DFT results

Formula; Symmetry; Functional; Remark; Result
CaAuMnSi₂; I4̄m2; HSE03; -; "single-crystal elastic constant C13 57.15 GPa; single-crystal elastic constant C33 164.2 GPa; single-crystal elastic constant C44 55.21 GPa; largest local magnetic moment (spin contribution) 4.187 μ_B; ν (Hill average) 0.255; speed of sound (longitudinal, polycrystalline) 4.960 km s⁻¹"
MgYAlPb₂; P3m1; N12; -; lowest ω_opt(Γ) (< 0 if imaginary) 57.05 cm-1
InAl₄BiSb₄; Cm; HSE06 hybrid DFT; -; mean atomic volume 30.9 Å³ per atom
Ca2MgTe3; P-3m1; DFT (PBEsol); -; calculated smallest direct gap 2.371 eV
Mg₄HgS₂Se₃; R3m; r²SCAN+rVV10; -; calculated smallest direct gap 1.248 eV
In3GaS4; Pm; DFT (PBEsol); -; "directionally averaged hole effective mass (harmonic mean) 0.406 mₑ; G_Hill 22.16 GPa; Hill Young's modulus EH 54.58 GPa; frequency of the highest optical mode at Γ in the computed cell 338.0 cm-1; mixing enthalpy with respect to Pnnm InS and Pnnm GaS 9.318 meV atom⁻¹; ν (Hill average) 0.232"
Y₂Mn₂CoNiGe₄; C222; HSE06 hybrid DFT; doubtful: the cell isn't fully relaxed; mean atomic volume 17.4 Å³ per atom
TlSnBr₃; R3c; DFT (PBEsol); -; mean atomic volume 36.2 Å³ per atom
CsSrAs; P4/nmm; PET-OMAD-S (machine-learned potential); -; mean atomic volume 39.8 Å³ per atom
KBeSb; P6₃/mmc; PET-OMAD-S+D3(BJ) (machine-learned potential); -; "G_Hill 29.59 GPa; Hill Young's modulus EH 72.31 GPa; single-crystal elastic constant C11 109.7 GPa; single-crystal elastic constant C12 23.80 GPa; single-crystal elastic constant C13 20.87 GPa; single-crystal elastic constant C33 57.73 GPa"
InB₄N₅; Imm2; SCAN+rVV10; -; electron effective mass m* 0.50 mₑ
HgAlSCl; P3m1; HSE06+D3; -; lowest ω_opt(Γ) (< 0 if imaginary) 17.06 cm-1
Y₂ScInN₄; P4/mmm; HSE06 hybrid DFT; doubtful; directionally averaged hole effective mass (harmonic mean) 0.517 mₑ
Ca₄Au₄AsP₃; Fmm2; DFT (PBEsol); -; mean atomic volume 20.9 Å³ per atom
Cu₂HgSnS₂Se₂; Fmm2; PET-OMAD-S (machine-learned potential); -; enthalpy of formation -0.29 eV per atom
SnSi₃; P3m1; HISS+SOC; doubtful; calculated smallest direct gap 0.333 eV